Simulation summary

- AlTaO4 (space group Pbcn): SevenNet-0+D3(BJ) (machine-learned potential) formation enthalpy -3.01 eV per atom
- cubic Cd1 In4 O8 Zn1 (space group F-43m), neutral Cd_i defect, 28-atom supercell, elemental reference states: PBE+D3 (remark: doubtful: it includes the strain energy of another functional's geometry) formation energy 3.43 eV